DFT results

With r²SCAN, we obtain for tetragonal intermetallic SrPd4In2 [I4/mcm, No. 140] a magnitude of e²qQ/h at the Pd site of 102 MHz, a maximum palladium nuclear quadrupole resonance (NQR) frequency of 29.4 MHz, a V_zz(In) of 11.6 ×10²¹ V/m², an EFG asymmetry (In) of 0.14, a magnitude of e²qQ/h at the In site of 216 MHz and a maximum indium nuclear quadrupole resonance (NQR) frequency of 35.9 MHz. Calculations on trigonal barium thorium vanadium oxide (BaThV2O8) [P-3m1, No. 164] with r²SCAN yield a magnitude of e²qQ/h at the Th site of 4729 MHz, a maximum thorium nuclear quadrupole resonance (NQR) frequency of 1419 MHz, a V_zz(V) of -0.97 ×10²¹ V/m², an EFG asymmetry (V) of 0.00, a magnitude of e²qQ/h at the V site of 1.22 MHz and a maximum vanadium nuclear quadrupole resonance (NQR) frequency of 0.261 MHz.